First-principles data

optB88-vdW on rev-vdW-DF2 geometries run on β-phase Si₃N₄(0001) (areal densities: OH 6.0 nm⁻², NH 6.0 nm⁻²), ordered monolayer of the silanetriol C11H27NO3Si (O-H* + R-Si(OH)3 → O-Si(OH)2R* + H2O, R = 11-aminoundecyl) (remark: this kind of calculation missed its lab check; the silanes aren't cross-linked) finished: packing density with the lowest energy per molecule (out of 2 and 4) = 2.00 molecules/nm²
r²SCAN+rVV10 on rev-vdW-DF2 geometries run on bare α-Al₂O₃(11̄02) slab, ordered monolayer of C6H6O (R-OH → RO* + H*, R = phenyl, H* on a surface anion) (remark: this kind of calculation missed its lab check) finished: packing density with the lowest energy per molecule (out of 2.74 and 4.11) = 2.74 molecules/nm²
r²SCAN+rVV10 on rev-vdW-DF2 geometries run on pristine NiAl(110), ordered monolayer of the phosphonic acid C11H25O3P (R-PO(OH)2 → RPO3H* + ½ H2, R = undecyl) (remark: this kind of calculation missed its lab check) finished: packing density with the lowest energy per molecule (out of 3.46 and 4.33) = 4.33 molecules/nm²
r²SCAN+rVV10 on rev-vdW-DF2 geometries run on bare Al(111), ordered monolayer of the thiol C7H8S (R-SH → RS* + ½ H2, R = benzyl) (remark: this kind of calculation missed its lab check) finished: packing density with the lowest energy per molecule (out of 3.63, 4.15 and 4.84) = 3.63 molecules/nm²
optB88-vdW on rev-vdW-DF2 geometries run on bare wurtzite ZnO(10-10), ordered monolayer of the phosphonic acid C10H6F17O3P (R-PO(OH)2 → RPO3H* + H*, R = 1H,1H,2H,2H-perfluorodecyl, H* on a surface anion) (remark: this kind of calculation missed its lab check) finished: packing density with the lowest energy per molecule (out of 1.99, 2.39 and 2.98) = 2.98 molecules/nm²
BEEF-vdW on rev-vdW-DF2 geometries run on bare Mo₂N(001) in its β phase, ordered monolayer of the thiol C18H38S (R-SH → RS* + ½ H2, R = octadecyl) (remark: this kind of calculation missed its lab check; r2SCAN+rVV10's magnetism here may be an artefact) finished: packing density with the lowest energy per molecule (out of 3.69 and 5.54) = 3.69 molecules/nm²
rev-vdW-DF2 run on clean Cu(110), ordered monolayer of the phosphonic acid C8H19O3P (R-PO(OH)2 → RPO3H* + ½ H2, R = octyl) (remark: this kind of calculation missed its lab check) finished: packing density with the lowest energy per molecule (out of 3.19, 3.72 and 4.46) = 4.46 molecules/nm²
optB88-vdW on rev-vdW-DF2 geometries run on clean Ta(110), ordered monolayer of the alkyne C20H38 (R-C≡CH → RCC* + ½ H2, R = octadecyl) (remark: this kind of calculation missed its lab check) finished: packing density with the lowest energy per molecule (out of 3.72, 4.35 and 5.21) = 4.35 molecules/nm²
r²SCAN+rVV10 on rev-vdW-DF2 geometries run on clean Rh(111), ordered monolayer of the carboxylic acid C9H18O2 (R-COOH → RCOO* + ½ H2, R = octyl) (remark: this kind of calculation missed its lab check) finished: packing density with the lowest energy per molecule (out of 4.02, 4.6 and 5.36) = 4.02 molecules/nm²
r²SCAN+rVV10 on rev-vdW-DF2 geometries run on bare WC(0001), ending in W, ordered monolayer of the phosphonic acid C12H27O3P (R-PO(OH)2 → RPO3H* + ½ H2, R = dodecyl) (remark: this kind of calculation missed its lab check) finished: packing density with the lowest energy per molecule (out of 3.42, 3.9 and 4.55) = 4.55 molecules/nm²
rev-vdW-DF2 run on hydroxylated rutile SnO2(110), with 4.7 terminal OH and 4.7 bridging OH per nm², ordered monolayer of the aminosilane C8H21NSi (O-H* + R-SiMe2(NMe2) → O-SiMe2R* + HNMe2, R = butyl) (remark: this kind of calculation missed its lab check; sensitive to the slab's thickness) finished: packing density with the lowest energy per molecule (out of 2.33 and 3.11) = 2.33 molecules/nm²
BEEF-vdW on rev-vdW-DF2 geometries run on clean Ti(0001), ordered monolayer of the thiol C12H26S (R-SH → RS* + ½ H2, R = dodecyl) (remark: this kind of calculation missed its lab check; r2SCAN+rVV10's magnetism here may be an artefact; at one density or more, without spin, though the layer may be magnetic) finished: packing density with the lowest energy per molecule (out of 3.85, 4.49 and 5.39) = 4.49 molecules/nm²
BEEF-vdW on rev-vdW-DF2 geometries run on H–Ge(111) (one H on each surface Ge), ordered monolayer of the alkyne C14H26 (Ge-H* + R-C≡CH → Ge-CH=CHR*, R = dodecyl) (remark: this kind of calculation missed its lab check) finished: packing density with the lowest energy per molecule (out of 3.61 and 4.81) = 4.81 molecules/nm²
rev-vdW-DF2 run on bare tetragonal SrTiO3(001), TiO2-ended, ordered monolayer of the amine C10H6F17N (R-NH2 → RNH2*, R = 1H,1H,2H,2H-perfluorodecyl) (remark: this kind of calculation missed its lab check) finished: packing density with the lowest energy per molecule (out of 1.65, 2.2 and 3.3) = 1.65 molecules/nm²
BEEF-vdW on rev-vdW-DF2 geometries run on clean Ni(111), ordered monolayer of the carboxylic acid C9H18O2 (R-COOH → RCOO* + ½ H2, R = octyl) (remark: this kind of calculation missed its lab check) finished: packing density with the lowest energy per molecule (out of 3.85, 4.81 and 5.5) = 3.85 molecules/nm²
r²SCAN+rVV10 on rev-vdW-DF2 geometries run on pristine RuAl(110), ordered monolayer of the thiol C12H23F3S (R-SH → RS* + ½ H2, R = 12,12,12-trifluorododecyl) (remark: this kind of calculation missed its lab check; r2SCAN+rVV10's magnetism here may be an artefact) finished: packing density with the lowest energy per molecule (out of 3.19 and 3.99) = 3.99 molecules/nm²